First-principles data

Pd on Ga's site in wurtzite GaN [P63mc] (charge -1, spin 1, about Cs symmetry, nucleus: Ga with 4 N at 1.95 to 1.96 Å, 5.13 Å from the atom with the most spin) was studied in r2SCAN on HSE06 geometries, where its e²qQ/h for ⁶⁹Ga equals 0.53 MHz and its local spin population from Voronoi analysis equals 0.003 electrons.